Compound	Symmetry	Case	Functional	Remark	Hole effective mass (harmonic mean over directions) [mₑ]
ZrHfCa2O6	#123	with the lattice vectors of Sr2HfZrO6	DFT (LDA)	doubtful	1.263
bixbyite yttrium sesquioxide	-	-3% biaxial (001) strain at constant perpendicular cell length	DFT-PBEsol	doubtful	3.888